| formula | symmetry | case | theory | remark | result |
|---|---|---|---|---|---|
| Co$_{7}$Mn | P4/mmm | -1.2% biaxial strain in the (001) plane | DFT (PBEsol) | - | magnetic moment 1.31 μB per atom |
| ReAuZn2 | P4/mmm | - | DFT (PBE) | - | density of states within about 0.2 eV of the Fermi level 0.569 states/eV per atom; mean Fermi velocity 4.481 10⁵ m/s |
| VZr$_{2}$HfN$_{4}$ | Pmm2 | -1.2% uniaxial strain along [010] | DFT (PBE) | - | longest distance from Hf to its first shell of neighbours 2.255 Å; mean transverse strain 0.204 % |
| C15 Laves phase BaPd2 | Fd-3m | on the lattice of BaRh2 | DFT (PBEsol) | doubtful | density of states within about 0.2 eV of the Fermi level 0.193 states/eV per atom |